* Zr2TaVN4 (space group P3m1, No. 156): LDA formation energy -1.71 eV atom⁻¹
* HfAuCuIn (space group F-43m, No. 216): WC formation energy -0.32 eV atom⁻¹
* ordered In0.8Al0.2P (space group I-4m2, No. 119): r2SCAN formation energy -0.43 eV atom⁻¹
* ScAlN2 (space group P4/nmm): HSE06 (remark: doubtful: it includes the strain energy of another functional's geometry) formation energy -1.65 eV atom⁻¹
* MoZnAl2 (space group I4/mmm, No. 139): PBEsol formation energy -0.26 eV atom⁻¹
* ordered In0.75Al0.25P (space group R3m, No. 160): HSE06 formation energy -0.41 eV atom⁻¹
* ordered In0.5GaAl0.5O3 (space group R-3, No. 148): PBEsol+D3(BJ) (remark: doubtful: it includes the strain energy of another functional's geometry) formation energy -2.10 eV atom⁻¹
* chalcopyrite CuGaSe2 (space group I-42d, No. 122): vdW-DF3-opt2 (remark: doubtful: it includes the strain energy of another functional's geometry) formation energy -0.44 eV atom⁻¹ [experiment: formation enthalpy -316.6 kJ/mol]